Crystal; Symmetry; Method; Cd-site Vzz [×10²¹ V/m²]; EFG asymmetry parameter η at the Cd site; S-site Vzz [×10²¹ V/m²]; EFG asymmetry parameter η at the S site; Magnitude of e²qQ/h at the S site [MHz]; Highest nuclear quadrupole resonance frequency of sulfur [MHz]
C20H32CdN4O6S2; P-1, triclinic; r2SCAN+rVV10; 14.6; 0.64; 0.92; 0.51; 1.55; 0.809